First-principles data

monoclinic HfO₂ in P2₁/c, monoclinic, molybdenum interstitial (Moᵢ), charge +2, spin 1, about Ci symmetry, nucleus: Mo with 6 O at 2.05 to 2.37 Å and 2 Hf at 2.56 Å, part of the defect and with the most spin; r²SCAN on HSE06 geometries (remark: the ground state is unsure); Voronoi atomic spin population ρ: 1.532 electrons
4H-SiC, substitutional chlorine impurity at the carbon site (Cl_C), 4H polytype, charge 0, spin 1/2, on the hexagonal site of C, about Cs symmetry, nucleus: Si with 4 C at 1.89 to 1.90 Å and 1 Si at 2.64 Å, 2.64 Å from the atom with the most spin; r²SCAN on HSE06 geometries; Voronoi atomic spin population ρ: 0.054 electrons
beta-Si₃N₄, carbon–carbon complex (C_Si–C_Si), charge -1, spin 1/2, about C1 symmetry, nucleus: Si with 4 N at 1.73 to 1.78 Å, 2.99 Å from the atom with the most spin; r²SCAN on HSE06 geometries (remark: this charge is never the stable one); Voronoi atomic spin population ρ: 0.015 electrons
InGaZnO4 in P2/m, Se on O's site, Ga and Zn ordered in rows, charge +3, spin 1/2, on the O site with 1 Ga and 3 In at a mean 2.15 Å, about C1 symmetry, nucleus: Ga with 4 O at 1.81 to 1.93 Å and 1 Se at 2.63 Å, 2.63 Å from the atom with the most spin; r²SCAN on HSE06 geometries (remark: this charge is never the stable one); Voronoi atomic spin population ρ: 0.014 electrons
HfZrO₄ in Pc, monoclinic, fluorine–vacancy complex (F_O–V_O), polar orthorhombic phase, Hf and Zr in alternate (001) planes, charge 0, spin 1/2, on the O site with 2 Hf and 1 Zr at a mean 2.11 Å and the O site with 2 Hf and 2 Zr at a mean 2.19 Å, about C1 symmetry, nucleus: Zr with 6 O at 2.07 to 2.25 Å, with the most spin; HSE; Voronoi atomic spin population ρ: 0.200 electrons; s-orbital spin population in the atom's PAW sphere: 0.014 electrons; PAW-sphere p spin population of the atom: 0.002 electrons; d-orbital spin population in the atom's PAW sphere: 0.121 electrons; f-orbital spin population in the atom's PAW sphere: 0.001 electrons
alpha-quartz SiO2 in P3221, Sc on Si's site, charge 0, spin 1/2, about C1 symmetry, nucleus: Sc with 4 O at 1.89 to 2.11 Å, part of the defect, 2.11 Å from the atom with the most spin; HSE (remark: HSE06, which gave the structure, may spread the hole too far); Voronoi atomic spin population ρ: -0.017 electrons; s-orbital spin population in the atom's PAW sphere: -0.002 electrons; PAW-sphere p spin population of the atom: -0.003 electrons; d-orbital spin population in the atom's PAW sphere: -0.018 electrons
Si, ruthenium interstitial (Ruᵢ), charge -1, spin 1/2, about D2d symmetry, nucleus: Si with 4 Si at 2.36 Å, 6.09 Å from the atom with the most spin, mean of 8 alike; HSE; Voronoi atomic spin population ρ: 0.000 electrons
rutile SnO₂, substitutional nitrogen impurity at the oxygen site (N_O), charge +1, spin 1, about Cs symmetry, nucleus: Sn with 6 O at 2.05 to 2.10 Å, 4.83 Å from the atom with the most spin; r²SCAN on HSE06 geometries (remark: this charge is never the stable one); Voronoi atomic spin population ρ: 0.000 electrons
rutile TiO₂, substitutional fluorine impurity at the oxygen site (F_O), charge 0, spin 1/2, about Cs symmetry, nucleus: Ti with 6 O at 1.88 to 2.01 Å, 2.84 Å from the atom with the most spin; HSE; Voronoi atomic spin population ρ: 0.092 electrons; s-orbital spin population in the atom's PAW sphere: 0.002 electrons; d-orbital spin population in the atom's PAW sphere: 0.091 electrons
zircon-type HfSiO₄, nitrogen–vacancy complex (N_O–V_O), charge 0, spin 1/2, about Cs symmetry, nucleus: Si with 4 O at 1.63 to 1.65 Å, 5.5 Å from the atom with the most spin; HSE (remark: this charge is never the stable one); Voronoi atomic spin population ρ: 0.003 electrons; s-orbital spin population in the atom's PAW sphere: 0.001 electrons; PAW-sphere p spin population of the atom: 0.001 electrons; d-orbital spin population in the atom's PAW sphere: 0.001 electrons
InP, interstitial phosphorus (Pᵢ), charge 0, spin 1/2, about Cs symmetry, nucleus: In with 5 P at 2.53 to 2.93 Å, 2.93 Å from the atom with the most spin, mean of 2 alike; PBEsol on HSE06 geometries; Voronoi atomic spin population ρ: 0.020 electrons
cubic diamond (C), substitutional nitrogen (N_C), charge 0, spin 1/2, about C3v symmetry, nucleus: C with 4 C at 1.53 to 1.55 Å, 2.35 Å from the atom with the most spin, mean of 3 alike; r²SCAN on HSE06 geometries; Voronoi atomic spin population ρ: 0.029 electrons
Si₂N₂O in Cmc2₁, orthorhombic, aluminum–vacancy complex (Al_Si–V_O), charge 0, spin 1/2, about C1 symmetry, nucleus: Si with 3 N at 1.71 Å, with the most spin; PBEsol on HSE06 geometries (remark: this charge is never the stable one); Voronoi atomic spin population ρ: 0.408 electrons
zinc-blende SiGe in F-43m, P on Ge's site next to a vacancy of Si, an ordered alloy, charge -1, spin 1, about C3v symmetry, nucleus: Si with 4 Ge at 2.40 to 2.41 Å, 6.23 Å from the atom with the most spin, mean of 6 alike; PBEsol on HSE06 geometries (remark: the ground state is unsure); Voronoi atomic spin population ρ: 0.018 electrons
m-ZrO₂, substitutional chlorine impurity at the oxygen site (Cl_O), charge 0, spin 1/2, on the O site with 3 Zr at a mean 2.09 Å, about C1 symmetry, nucleus: Zr with 6 O at 2.10 to 2.27 Å and 1 Cl at 2.44 Å, with the most spin; r²SCAN on HSE06 geometries; Voronoi atomic spin population ρ: 0.346 electrons